Simulation summary

NaScCuAgCl6 in R3 by PBEsol (remark: doubtful) → hole eff. mass (directional harmonic avg.) 2.937 m0
IrKS₂ in R3̄m, rhombohedral by optB88-vdW → hole eff. mass (directional harmonic avg.) 0.908 m0, GH 43.60 GPa, modulus of elasticity (Hill average) 109.6 GPa, C11 176.6 GPa, C12 50.47 GPa
NaLuSSe in R3̄m, rhombohedral by PBEsol → hole eff. mass (directional harmonic avg.) 1.211 m0, GH 11.17 GPa, modulus of elasticity (Hill average) 31.22 GPa, C11 67.98 GPa, C12 54.49 GPa
MgBaSrPAs in Cmc2₁, orthorhombic by r2SCAN+D3(BJ) → hole eff. mass (directional harmonic avg.) 0.520 m0, maximum zone-centre vibrational frequency of the computational cell 296.2 cm-1
SrSn2Se3 in P-3m1 by TASK → hole eff. mass (directional harmonic avg.) 0.209 m0
SnGe₃Si₈ in P3m1, trigonal by TASK → hole eff. mass (directional harmonic avg.) 0.222 m0
LiCdAlTe3 in Cm by r2SCAN (remark: doubtful) → hole eff. mass (directional harmonic avg.) 0.834 m0
HgCs₂Rb₂P₂ in R3̄m, rhombohedral by HLE17 → hole eff. mass (directional harmonic avg.) 3.081 m0
WLuN₃ in Pm, monoclinic by PBEsol → hole eff. mass (directional harmonic avg.) 0.377 m0, GH 53.24 GPa, modulus of elasticity (Hill average) 142.4 GPa, Voigt-Reuss-Hill Poisson ratio ν_VRH 0.338, longitudinal sound velocity vl (polycrystalline) 4.849 km s⁻¹
TaAg₃Te₄ in P4̄3m, cubic by r2SCAN → hole eff. mass (directional harmonic avg.) 0.484 m0
TaS₂H in R3m, rhombohedral by MS-PBEl → hole eff. mass (directional harmonic avg.) 0.914 m0
CaPbSSe in R3m by WC → hole eff. mass (directional harmonic avg.) 0.294 m0